Hf5SiN8 [#82] | PBE | hole conductivity effective mass (directional harmonic mean): 1.266 m0
SnCdSe2, two-dimensional structure, +0.75% uniaxial strain along a shortest lattice vector | PBE | hole conductivity effective mass (directional harmonic mean): 0.697 m0 | energy relative to the unstrained structure: 0.156 meV/atom | uniaxial membrane stress (negative in compression): 0.183 N/m